fluorite-type CoSi2 (Fm-3m), Ag substituting for Co, 1 in 8 / DFT (r2SCAN) / electronic density of states near the Fermi level (within about 0.4 eV) 0.258 states/eV per atom
Zr₃NbTi₄Si₈ (Pmm2) / LDA (VWN) / electronic density of states near the Fermi level (within about 0.4 eV) 0.589 states/eV per atom
TiTaC₂ (R3̄m), N_C, 1 in every 14 substituted / DFT (PBE) / electronic density of states near the Fermi level (within about 0.4 eV) 0.309 states/eV per atom
rock salt CdO, Sb_Cd, 1 in every 16 substituted / DFT (PBE) / electronic density of states near the Fermi level (within about 0.4 eV) 0.057 states/eV per atom